- solid Ga(PMe3)Cl3, molecular crystal, space group P21/m, 2 formula units per primitive cell, hypothetical packing copied from the Al analogue: rev-vdW-DF2 (remark: this method missed its lab check on differences between like compounds; this functional's sublimation energies depend on the pseudopotentials) ΔE_sub (static, no vibrations) 120.8 kJ mol⁻¹, ΔH_subl at T = 298 K 116.0 kJ mol⁻¹, static sublimation energy without molecular relaxation 139.8 kJ mol⁻¹, intramolecular energy change on going from the crystal conformation to the relaxed gas-phase conformation -19.0 kJ mol⁻¹
- the sublimation Cu2(C7H12N3)2(s) → Cu2(C7H12N3)2(g) (C7H12N3 has SMILES C1CN=C2[N-]CCCN2C1), molecular crystal, space group P21/c, 2 formula units per primitive cell: r2SCAN+rVV10//rev-vdW-DF2 (remark: the same calculation in rev-vdW-DF2 missed its lab check on differences between like compounds) ΔE_sub (static, no vibrations) 187.8 kJ mol⁻¹, ΔH_subl at T = 298 K 185.5 kJ mol⁻¹
- solid Ga(C3H9As)Br3 (C3H9As has SMILES C[As](C)C), molecular crystal, space group P21/m, 2 formula units per primitive cell: rev-vdW-DF2 (remark: this method missed its lab check on differences between like compounds; this functional's sublimation energies depend on the pseudopotentials) ΔE_sub (static, no vibrations) 114.8 kJ mol⁻¹, ΔH_subl at T = 298 K 110.5 kJ mol⁻¹, static sublimation energy without molecular relaxation 130.0 kJ mol⁻¹, intramolecular energy change on going from the crystal conformation to the relaxed gas-phase conformation -15.2 kJ mol⁻¹
- solid Ti(C5Me5)(C5H7N2)Cl2 (C5H7N2 has SMILES Cc1cc(C)[n-]n1), molecular crystal, space group P-1, 2 formula units per primitive cell: PBE0-D4//rev-vdW-DF2 (remark: the same calculation in rev-vdW-DF2 missed its lab check on differences between like compounds) ΔE_sub (static, no vibrations) 118.5 kJ mol⁻¹, sublimation enthalpy at 298 K, estimated as the static lattice energy magnitude minus 2RT 113.5 kJ mol⁻¹, D4 dispersion correction to the static sublimation energy 119.5 kJ mol⁻¹
- solid Sn(C5H4NSe)2(Me)2 (C5H4NSe has SMILES [Se-]c1ccccn1), molecular crystal, space group Pna21, 8 formula units per primitive cell: r2SCAN-D4//rev-vdW-DF2 (remark: the same calculation in rev-vdW-DF2 missed its lab check on differences between like compounds) ΔE_sub (static, no vibrations) 122.3 kJ mol⁻¹, sublimation enthalpy at 298 K, estimated as the static lattice energy magnitude minus 2RT 117.3 kJ mol⁻¹, D4 dispersion correction to the static sublimation energy 77.3 kJ mol⁻¹
- solid In(C7H9O2)3 (C7H9O2 has SMILES CC(=O)C1=C([O-])CCC1), molecular crystal, space group P21/c, 4 formula units per primitive cell, hypothetical packing copied from the Al analogue: rev-vdW-DF2 (remark: this method missed its lab check on differences between like compounds; this functional's sublimation energies depend on the pseudopotentials) ΔE_sub (static, no vibrations) 189.7 kJ mol⁻¹, sublimation enthalpy at 298 K, estimated as the static lattice energy magnitude minus 2RT 184.7 kJ mol⁻¹, static sublimation energy without molecular relaxation 194.0 kJ mol⁻¹, intramolecular energy change on going from the crystal conformation to the relaxed gas-phase conformation -4.3 kJ mol⁻¹
- solid Ni(C8H17N4)2 (C8H17N4 has SMILES CN(C)N=CC=N[N-]C(C)(C)C), molecular crystal, space group P-1, 2 formula units per primitive cell: r2SCAN-D4//rev-vdW-DF2 (remark: the same calculation in rev-vdW-DF2 missed its lab check on differences between like compounds) ΔE_sub (static, no vibrations) 124.7 kJ mol⁻¹, sublimation enthalpy at 298 K, estimated as the static lattice energy magnitude minus 2RT 119.7 kJ mol⁻¹, D4 dispersion correction to the static sublimation energy 83.4 kJ mol⁻¹
- SiF4 crystal, molecular crystal, space group I-43m, 1 formula unit per primitive cell, hypothetical packing copied from the Ge analogue: rev-vdW-DF2 (remark: this method missed its lab check on differences between like compounds; this functional's sublimation energies depend on the pseudopotentials) ΔE_sub (static, no vibrations) 31.0 kJ mol⁻¹, ΔH_subl at T = 298 K 26.2 kJ mol⁻¹, static sublimation energy without molecular relaxation 31.0 kJ mol⁻¹, intramolecular energy change on going from the crystal conformation to the relaxed gas-phase conformation 0.0 kJ mol⁻¹
- solid Ta(NEt2)5, molecular crystal, space group P1, 3 formula units per primitive cell, hypothetical packing copied from the Nb analogue: PBE0-D4//rev-vdW-DF2 (remark: the same calculation in rev-vdW-DF2 missed its lab check on differences between like compounds) ΔE_sub (static, no vibrations) 108.3 kJ mol⁻¹, sublimation enthalpy at 298 K, estimated as the static lattice energy magnitude minus 2RT 103.4 kJ mol⁻¹, D4 dispersion correction to the static sublimation energy 132.0 kJ mol⁻¹
- sublimation Zn2(C7H14NS2)4(s) → Zn2(C7H14NS2)4(g) (C7H14NS2 has SMILES CCCCCCNC(=S)[S-]), molecular crystal, space group P-1, 1 formula unit per primitive cell: rev-vdW-DF2 (remark: this method missed its lab check on differences between like compounds; this functional's sublimation energies depend on the pseudopotentials) ΔE_sub (static, no vibrations) 366.6 kJ mol⁻¹, sublimation enthalpy at 298 K, estimated as the static lattice energy magnitude minus 2RT 361.6 kJ mol⁻¹, static sublimation energy without molecular relaxation 378.7 kJ mol⁻¹, intramolecular energy change on going from the crystal conformation to the relaxed gas-phase conformation -12.1 kJ mol⁻¹
- solid Mg(C2H12B2N)2(thf) (C2H12B2N has SMILES [BH3-][N+]([BH3-])(C)C), molecular crystal, space group Cc, 2 formula units per primitive cell: r2SCAN-D4//rev-vdW-DF2 (remark: the same calculation in rev-vdW-DF2 missed its lab check on differences between like compounds) ΔE_sub (static, no vibrations) 104.6 kJ mol⁻¹, sublimation enthalpy at 298 K, estimated as the static lattice energy magnitude minus 2RT 99.6 kJ mol⁻¹, D4 dispersion correction to the static sublimation energy 62.7 kJ mol⁻¹
- solid Ru(C6H8)(C6H6) (C6H8 has SMILES C1=CCCC=C1), molecular crystal, space group P212121, 4 formula units per primitive cell: rev-vdW-DF2 (remark: this method missed its lab check on differences between like compounds; this functional's sublimation energies depend on the pseudopotentials) ΔE_sub (static, no vibrations) 100.9 kJ mol⁻¹, ΔH_subl at T = 298 K 94.9 kJ mol⁻¹, static sublimation energy without molecular relaxation 101.6 kJ mol⁻¹, intramolecular energy change on going from the crystal conformation to the relaxed gas-phase conformation -0.7 kJ mol⁻¹
- the sublimation Ru2(C5H4Me)2(CO)4(s) → Ru2(C5H4Me)2(CO)4(g), molecular crystal, space group P21/c, 2 formula units per primitive cell: PBE0-D4//rev-vdW-DF2 (remark: the same calculation in rev-vdW-DF2 missed its lab check on differences between like compounds) ΔE_sub (static, no vibrations) 121.7 kJ mol⁻¹, sublimation enthalpy at 298 K, estimated as the static lattice energy magnitude minus 2RT 116.8 kJ mol⁻¹, D4 dispersion correction to the static sublimation energy 115.2 kJ mol⁻¹
- solid Ga(C3H9As)Cl3 (C3H9As has SMILES C[As](C)C), molecular crystal, space group P21/m, 2 formula units per primitive cell: rev-vdW-DF2 (remark: this method missed its lab check on differences between like compounds; this functional's sublimation energies depend on the pseudopotentials) ΔE_sub (static, no vibrations) 118.1 kJ mol⁻¹, ΔH_subl at T = 298 K 112.7 kJ mol⁻¹, static sublimation energy without molecular relaxation 135.5 kJ mol⁻¹, intramolecular energy change on going from the crystal conformation to the relaxed gas-phase conformation -17.3 kJ mol⁻¹
- solid C8H18Br4Si2 (SMILES CC(C)(C)[Si](Br)(Br)[Si](Br)(Br)C(C)(C)C), molecular crystal, space group P-1, 1 formula unit per primitive cell: r2SCAN+rVV10//rev-vdW-DF2 (remark: the same calculation in rev-vdW-DF2 missed its lab check on differences between like compounds) ΔE_sub (static, no vibrations) 106.1 kJ mol⁻¹, ΔH_subl at T = 298 K 102.2 kJ mol⁻¹
- solid Al(iPr-guan)2Cl, molecular crystal, space group P21/c, 4 formula units per primitive cell: rev-vdW-DF2 (remark: this method missed its lab check on differences between like compounds; this functional's sublimation energies depend on the pseudopotentials) ΔE_sub (static, no vibrations) 143.9 kJ mol⁻¹, sublimation enthalpy at 298 K, estimated as the static lattice energy magnitude minus 2RT 139.0 kJ mol⁻¹, static sublimation energy without molecular relaxation 154.4 kJ mol⁻¹, intramolecular energy change on going from the crystal conformation to the relaxed gas-phase conformation -10.4 kJ mol⁻¹